beta-Si₃N₄, B-O pair (B_Si–O_N), charge -1, spin 1/2, on the N site with 3 Si at a mean 1.74 Å, about C1 symmetry, nucleus: Si with 4 N at 1.72 to 1.76 Å, 3.1 Å from the atom with the most spin | DD-PBE0 on HSE06 geometries (remark: this charge is never the stable one) | spin-up minus spin-down electron count in the atom's Voronoi cell 0.025 electrons